Formula	Space group	System	Functional	Remark	Result
e + InH2(OH2) → H2O + InH2+ + 2e (dissociative ionization, gas phase)	-	-	PBE0-D3(BJ)//ωB97X-D3(BJ)	not checked against measurements	thermochemical threshold energy at 0 K 7.04 eV
amorphous indium gallium zinc oxide with an atomic ratio of In:Ga:Zn = 10:1:1	-	O atom (bonded to 3 In; 3.57 Å from the defect) at an O vacancy (charge 0; the missing O was bonded to 2 In and 1 Ga; nearest metals Ga at 1.8 Å, In at 2.1 Å, In at 2.6 Å, In at 3.1 Å and In at 3.2 Å)	LAK on r²SCAN geometries	such values missed their lab check; a learned potential made the glass; it may ionize in a larger cell	quadrupole coupling C_Q of ¹⁷O 4.36 MHz
CHCHCHCHC* → CHCHCH* + CHC* on Si-terminated PtSi(011) (b < a < c)	-	-	RPBE//rev-vdW-DF2	not checked against measurements; the surface itself rearranges	reaction energy (each species adsorbed separately) 0.48 eV
amorphous InGaZnO4 of low density (5.53 g/cm³)	-	O atom (bonded to 1 In, 1 Ga and 2 Zn; 2.64 Å from the defect) at an O vacancy holding one H (charge +1; as H on metal; the missing O was bonded to 1 Ga and 3 Zn; nearest metals Ga at 1.9 Å, Zn at 2.1 Å, Zn at 2.7 Å, Zn at 3.3 Å and Zn at 3.4 Å)	r²SCAN	not checked against measurements; a learned potential made the glass; without the cell's charged background, about 0.2 eV higher per unit of positive charge; with the core hole its sign may differ	initial-state O 1s binding-energy shift (relative to its element's mean in the defect-free film) 0.39 eV; initial-state O 1s binding-energy shift (relative to the same atom without the defect) 0.07 eV
gaseous WF2Cl	-	name: chlorodifluorotungsten	B2GP-PLYP-D3(BJ)//ωB97X-D3(BJ)	the doublet is spin-contaminated, so the true gap may differ much	electronic energy of the doublet relative to the quartet 0.24 eV
dissociation of adsorbed WO2Cl into adsorbed WOCl and O on W(110)	-	-	harmonic transition-state theory on optB88-vdW//rev-vdW-DF2	the same calculation in rev-vdW-DF2 missed its lab check on barriers	log10 of the forward rate constant in s⁻¹ (200 °C) 11.4; log10 of the forward rate constant in s⁻¹ (300 °C) 11.7; log10 of the forward rate constant in s⁻¹ (400 °C) 11.9; log10 of the backward rate constant in s⁻¹ (300 °C, per site at unit coverages) 4.6
one potassium adatom on free-standing graphene bearing a Stone-Wales defect	-	at the relaxed adatom position	r²SCAN+rVV10	-	Bader charge of K 0.90 e; shortest K-C distance 2.80 Å
clean (111) surface of platinum	-	reaction Mo(MeCp)(CO)2(NO) → Mo(MeCp)(CO)(NO)* + CO* (Mo(MeCp)(CO)2(NO) = dicarbonyl(methylcyclopentadienyl)(nitrosyl)molybdenum), cell footprint 1.07 nm²	r²SCAN+rVV10	its electronic state is in doubt	Bader charge of the reacting Mo atom at the transition state 1.52 e; Bader charge of the reacting C atom at the transition state 1.01 e
4H-SiC	P63mc, no. 186	O on the C site next to B on the C site (OC–BC), 4H polytype, -1 charge state, C1 symmetry	HSE06 at r²SCAN's lattice	-	mean distance from O to 2 Si neighbours (for the defect's O) 1.659 Å; mean distance from B to 4 Si neighbours (for the defect's B) 1.956 Å
low-cristobalite SiO2(101) carrying 4.9 single silanol (≡Si–OH) sites per nm²	-	etch step (*O)2ZrF2 + HF(g) + H2O(g) → (*O)ZrF3···*OH + H2O(g) (HF adding across the Zr-O back bond, with H2O as the proton's relay; once the site has reacted with 1 HF; Zr in place of the reacting Si atom; the site also has a dative bond to *OH), computational cell spanning 1.63 nm² in the surface plane	rev-vdW-DF2//r²SCAN+rVV10	r2SCAN+rVV10 missed its lab check on barriers; a lower adsorbed state, with the proton already passed, may exist	activation barrier (from the adsorbed state) 0.16 eV; overall barrier (largest rise from any state to a later one, desorption included) 0.97 eV
gaseous GaEt	-	name: ethylgallium	CCSD(T)//ωB97X-D3(BJ)	not checked against measurements	adiabatic ionization energy 7.47 eV
Mo(CH3)Cl4/Mo(321) adsorption system	-	-	rev-vdW-DF2	this method missed its lab check; some starts fell apart, so it may be short-lived	formation energy (against Mo(s), CH4(g), HCl(g) and H2(g)) -5.67 eV
calcium fluoride (CaF2)	Fm-3m, no. 225	fluorine–calcium divacancy (VF–VCa), charge -1, atom: F with 3 Ca at 2.24 to 2.25 Å, 2.6 Å from the defect	HSE06 ΔSCF on r²SCAN geometries	such values missed their lab check, which had only other elements	core-level F 1s binding-energy shift (relative to the perfect crystal) -1.28 eV
gaseous Si(CH3)3(N(C(CH3)(NCH3))(CH3))	-	10 Pa diluted in 100 Pa N2	unimolecular rate theory on PBE0-D3(BJ)	the same calculation in ωB97M-V missed its lab check on main-group rates; faster routes may be missing	log10 of an upper bound on the total one-step unimolecular decomposition rate in s⁻¹ (100 °C) -24.0; log10 of an upper bound on the total one-step unimolecular decomposition rate in s⁻¹ (200 °C) -15.7; log10 of an upper bound on the total one-step unimolecular decomposition rate in s⁻¹ (300 °C) -9.6; log10 of an upper bound on the total one-step unimolecular decomposition rate in s⁻¹ (400 °C) -5.3; temperature at which an upper bound on the total one-step unimolecular decomposition rate reaches 0.01 s⁻¹ 500 °C
amorphous Ga-Zn oxide (Ga:Zn = 1:2)	-	Zn atom (bonded to 4 O; 3.54 Å from the defect) at interstitial H (charge -1; as H on metal; nearest metals Zn at 1.6 Å, Zn at 1.6 Å, Zn at 2.6 Å, Zn at 2.8 Å and Zn at 3.5 Å)	LAK on r²SCAN geometries	such values missed their lab check; a learned potential made the glass; usually not the lowest form at this charge; includes a lasting rearrangement of the glass	quadrupole coupling C_Q of ⁶⁷Zn -18.0 MHz
tungsten carbide (WC)	P-6m2, no. 187	random distribution of N on the C sublattice, 6% of C sites, equivalent to 2.9 per 100 total lattice sites	r²SCAN on PBEsol geometries	-	rough share of the projected density of states at the Fermi level (on W) 96 %; rough share of the projected density of states at the Fermi level (on C) 4 %; rough share of the projected density of states at the Fermi level (on N) 0.0 %